Simulation summary

We ran PET-MAD-S 1.6 (machine-learned potential) on Li4PH (I4_1/a, no. 88) and found that its bulk modulus is 28 GPa.

When a (001) thin film of Sr2VO4 (t ≈ 13 Å, outermost Sr atoms replaced with Pb) is calculated with DFT-LDA, the density of states within about 0.2 eV of the Fermi level is 0.401 states/eV per atom, the spin polarisation near the Fermi level is 81.92 % and the largest spin moment on one atom is 0.545 μB.